{"formula": "amorphous MgSiO3", "case": "reaction Mg-O + H2 → Mg-H + H-O of one molecule with one Mg-O bond, at one 2.01 Å bond picked for a low transition state, with the attacked Mg bonded to 4 O, and the leaving O to 1 Si and 3 Mg at angles of 88°, 91° and 122° to the bond, with the molecule beside it, before it reacts", "xc": "r2SCAN+rVV10", "remark": "a learned potential made the glass", "distance of the departing oxygen atom from the attacked magnesium atom [Å]": 2.01, "Mg–H attack distance (target atom to the attacking atom of the molecule) [Å]": 2.10, "distance between the attacking H of the molecule and the transferred H [Å]": 0.75, "d(O_leaving–H_transferred) [Å]": 3.40}
{"formula": "CaMgSi2O6 (amorphous)", "case": "reaction Mg-O + NH3 → Mg-NH2 + H-O of one molecule with one Mg-O bond, at one 2.1 Å bond picked for a low transition state, with the attacked Mg bonded to 5 O, and the leaving O to 1 Si, 2 Mg and 1 Ca at angles of 94°, 96° and 163° to the bond, in the product", "xc": "r2SCAN+rVV10", "remark": "a learned potential made the glass; other bonds change too", "distance of the departing oxygen atom from the attacked magnesium atom [Å]": 2.71, "d(Mg–N) between the attacked atom and the N from the molecule [Å]": 2.07, "internuclear distance r from the transferred H to the N of the attacking molecule [Å]": 2.45, "d(O_leaving–H_transferred) [Å]": 1.07}